{"formula": "interstitial H near the interface of SiO2 on relaxed Si0.5Ge0.5(001)", "case": "0.3 Å into the Si0.5Ge0.5 from interface 1, bonded to 2 Si at charge +1, bonded to 1 Si at charge -1", "xc": "HSE06", "remark": "one site in one model; a metastable level; this method missed its lab check", "+1/0 trap level above the Si0.5Ge0.5 valence band edge [eV]": 0.76, "EC − Et (+1/0, Si0.5Ge0.5) [eV]": 0.17, "trap energy ET − EV for the +1/0 transition, with respect to the a-SiO2 valence band [eV]": 5.04, "depth of the (+1/0) defect level below the conduction band edge of amorphous SiO2 [eV]": 2.43, "0/-1 trap level above the Si0.5Ge0.5 valence band edge [eV]": 0.36, "EC − Et (0/-1, Si0.5Ge0.5) [eV]": 0.57}